Computed values

With B3LYP-D4/C-PCM with 12 explicit outer waters, we obtain for aqueous [ScF2(OH)(H2O)3] (octahedral, singlet) an av. Sc–F bond distance of 1.956 Å, a mean Sc–O(hydroxo) distance of 2.019 Å, a mean Sc–O(water) bond distance of 2.273 Å, a number of solute–outer water hydrogen bonds with the solute as donor of 7 and a H-bond count with outer waters (solute as acceptor) of 6.